Relaxed structures from a DFT study of HF adsorbed on Si-terminated HfSi(210) (axes b < c < a)

They can include metastable forms and reference structures, such as a clean host or a free molecule. Learned potentials proposed many of the starting structures, and made any amorphous part.

A slab (FHHf24Si24), relaxed in rev-vdW-DF2 with the first 20 atoms held:
50
Lattice="11.48 0 0 -4.7718 9.3161 0 0 0 20" pbc="T T F"
Si 0.788 1.233 6
Si 4.815 4.577 6
Si -1.598 5.891 6
Si 2.429 9.235 6
Hf 9.566 1.217 6.156
Hf 3.223 2.393 6.156
Hf 7.18 5.875 6.156
Hf 0.837 7.051 6.156
Hf 6.514 2.595 6.669
Hf 0.172 3.771 6.669
Hf 4.129 7.253 6.669
Hf -2.214 8.428 6.669
Si 4.923 0.411 6.825
Si 8.95 3.754 6.825
Si 2.537 5.069 6.825
Si 6.564 8.412 6.825
Si 2.329 3.303 8.543
Si 7.395 4.618 8.543
Si -0.057 7.961 8.543
Si 5.009 9.276 8.543
Hf 4.686 4.616 8.746
Hf 0.738 1.109 8.762
Hf -1.647 5.765 8.76
Hf 2.3 9.271 8.761
Hf 4.027 1.342 9.241
Hf 6.79 7.142 9.248
Hf 9.175 2.484 9.25
Si 0.075 3.756 9.348
Hf 1.651 5.993 9.251
Si -2.309 8.417 9.349
Si 6.451 2.53 9.357
Si 4.067 7.185 9.377
Hf 2.229 3.332 11.177
Hf 7.37 4.534 11.187
Hf -0.152 8.007 11.181
Hf 4.981 9.188 11.188
Si 4.943 3.326 11.326
Si -2.532 6.74 11.348
Si 2.561 7.983 11.348
Si -0.156 2.074 11.356
Hf 1.593 0.093 11.626
Hf 6.735 1.244 11.626
Hf -0.818 4.734 11.623
Hf 4.371 5.908 11.712
Si 3.988 1.202 12.06
Si 9.03 2.541 12.067
Si 1.554 5.855 12.051
Si 6.672 7.215 12.055
H 3.02 5.575 13.716
F 3.977 5.688 13.989

A slab (FHHf24Si24), relaxed in rev-vdW-DF2 with the first 20 atoms held:
50
Lattice="11.48 0 0 -4.7718 9.3161 0 0 0 20" pbc="T T F"
Si 0.788 1.233 6
Si 4.815 4.577 6
Si -1.598 5.891 6
Si 2.429 9.235 6
Hf 9.566 1.217 6.156
Hf 3.223 2.393 6.156
Hf 7.18 5.875 6.156
Hf 0.837 7.051 6.156
Hf 6.514 2.595 6.669
Hf 0.172 3.771 6.669
Hf 4.129 7.253 6.669
Hf -2.214 8.428 6.669
Si 4.923 0.411 6.825
Si 8.95 3.754 6.825
Si 2.537 5.069 6.825
Si 6.564 8.412 6.825
Si 2.329 3.303 8.543
Si 7.395 4.618 8.543
Si -0.057 7.961 8.543
Si 5.009 9.276 8.543
Hf 2.299 9.276 8.748
Hf 0.738 1.109 8.761
Hf 4.685 4.617 8.759
Hf -1.648 5.768 8.762
Hf 4.03 1.339 9.239
Hf 1.644 5.999 9.24
Hf 9.17 2.48 9.257
Hf 6.792 7.143 9.252
Si -2.309 8.417 9.35
Si 6.447 2.529 9.377
Si 0.074 3.759 9.351
Si 4.066 7.191 9.356
Hf 2.241 3.344 11.18
Hf 7.362 4.542 11.186
Hf -0.149 8.001 11.179
Hf 4.992 9.19 11.183
Si -0.136 2.082 11.349
Si 2.561 7.986 11.33
Si 4.949 3.325 11.358
Si -2.535 6.739 11.358
Hf 1.589 0.088 11.625
Hf -0.782 4.762 11.625
Hf 4.357 5.907 11.624
Hf 6.729 1.24 11.711
Si 9.064 2.578 12.048
Si 3.972 1.198 12.05
Si 1.612 5.861 12.059
Si 6.651 7.207 12.066
H 8 1.562 13.806
F 7.104 1.2 14.023

A slab (FHHf24Si24), relaxed in rev-vdW-DF2 with the first 20 atoms held:
50
Lattice="11.48 0 0 -4.7718 9.3161 0 0 0 20" pbc="T T F"
Si 0.788 1.233 6
Si 4.815 4.577 6
Si -1.598 5.891 6
Si 2.429 9.235 6
Hf 9.566 1.217 6.156
Hf 3.223 2.393 6.156
Hf 7.18 5.875 6.156
Hf 0.837 7.051 6.156
Hf 6.514 2.595 6.669
Hf 0.172 3.771 6.669
Hf 4.129 7.253 6.669
Hf -2.214 8.428 6.669
Si 4.923 0.411 6.825
Si 8.95 3.754 6.825
Si 2.537 5.069 6.825
Si 6.564 8.412 6.825
Si 2.329 3.303 8.543
Si 7.395 4.618 8.543
Si -0.057 7.961 8.543
Si 5.009 9.276 8.543
Hf 2.301 9.274 8.746
Hf 0.739 1.107 8.761
Hf 4.686 4.613 8.761
Hf -1.648 5.767 8.761
Hf 9.176 2.484 9.248
Hf 1.641 6 9.241
Hf 4.037 1.335 9.25
Si 0.077 3.759 9.349
Hf 6.79 7.142 9.25
Si -2.311 8.414 9.348
Si 6.453 2.527 9.377
Si 4.065 7.188 9.357
Hf 2.233 3.349 11.181
Hf 7.367 4.53 11.188
Hf -0.157 7.991 11.176
Hf 4.984 9.192 11.186
Si -0.146 2.081 11.348
Si 4.947 3.325 11.348
Si 2.558 7.984 11.325
Si -2.542 6.732 11.356
Hf 1.568 0.076 11.623
Hf -0.793 4.751 11.625
Hf 4.349 5.902 11.626
Hf 6.757 1.25 11.713
Si 3.94 1.197 12.051
Si 9.059 2.557 12.055
Si 1.602 5.86 12.06
Si 6.644 7.199 12.067
H 5.405 0.914 13.708
F 6.363 1.025 13.985
